Calculated properties

When Bi₂STeH₂ (space group P3̄m1, No. 164) is calculated with DFT (PBEsol), the near-Fermi-level density of states (DOS, window half-width ≈ 0.2 eV) is 0.094 states/eV per atom.
When TiMn2Se6 (space group P-3m1) is calculated with r²SCAN+rVV10, the atomic volume is 21.5 Å^3/atom.
When Hf₃Ru₄Zn (space group R3̄m, No. 166) (+1% biaxial strain in the (0001) plane) is calculated with r2SCAN meta-GGA, the lattice parameter along the a axis is 4.548 angstrom, the unit-cell edge length c is 21.61 angstrom, the crystallographic density Dx is 12.94 g/cm³, the average nearest-neighbor distance is 2.653 angstrom, the smallest first-neighbour distance of ruthenium is 2.627 angstrom and the longest Ru–neighbour distance in the first coordination sphere is 3.196 angstrom.
When CsCl-type strontium monotelluride (space group Pm3̄m, No. 221) (at 1 GPa) is calculated with DFT (PBEsol) (remark: doubtful: the gap is so narrow that the bands may be inverted), the hole effective mass (harmonic mean over directions) is 0.241 m_0.
When MoNiAg₂Al₆ (space group Amm2, No. 38) (at 9 GPa) is calculated with DFT (PBEsol), the near-Fermi-level density of states (DOS, window half-width ≈ 0.2 eV) is 0.315 states/eV per atom.
When GeSb₄S₇ (space group P3̄m1, No. 164) (+1.5% biaxial strain in the (0001) plane) is calculated with GLLB-SC, the me* is 0.26 m_0.
We ran HSE12 on HfTiNbPb (space group P4mm, No. 99) (remark: without LO-TO splitting) and found that its ω_max(Γ) is 263 cm^-1.
When Mg₂CdZnS₄ (space group P3m1, No. 156) is calculated with DFT (PBEsol), the me* is 0.20 m_0.
We ran PBEsol+DMFT on PtCoAl (space group Pnma, No. 62) and found that its long-time d-shell moment in the paramagnet (maximum over sites) is 0.580 μ_B, its largest instantaneous d-shell moment m_inst is 1.509 μ_B and its effective mass enhancement is 1.846.
We ran MS-B86bl on Ir₇Al₃ (space group C2/m, No. 12) (on the lattice of Pt7Al3) and found that its near-Fermi-level density of states (DOS, window half-width ≈ 0.2 eV) is 0.682 states/eV per atom.
We ran r2SCAN meta-GGA on Hf₅Ge₃ (space group P6₃/mcm, No. 193) (-0.5% biaxial strain in the (0001) plane) and found that its near-Fermi-level density of states (DOS, window half-width ≈ 0.4 eV) is 0.458 states/eV per atom, its strain-induced change in total energy is 1.197 meV/atom and its average in-plane stress (tensile positive) is -1.870 GPa.
When alpha-rhombohedral elemental boron (+1.6% biaxial strain in the (11-20) plane) is calculated with LMBJ (remark: doubtful), the me* is 0.67 m_0. In the lab, unstrained B (β-rhombohedral, R-3m) shows an electron mass of 4.5 m_e.